First-principles data

With LAK on r²SCAN geometries, we obtain for a Ga atom (bonded to 4 O; to 5 O without the defect; 2.97 Å from the defect) at interstitial H (charge +1; as a hydroxyl; nearest metals Ga at 2.4 Å, In at 2.8 Å, Ga at 2.8 Å, Ga at 3.0 Å and In at 3.1 Å) in non-crystalline In–Ga–Zn oxide with [In]:[Ga]:[Zn] = 1:4:1 (remark: such values missed their lab check; a learned potential made the glass; the sign means little, as η is near 1) a ⁷¹Ga quadrupole coupling C_Q (eQV_zz/h) of 15.0 MHz.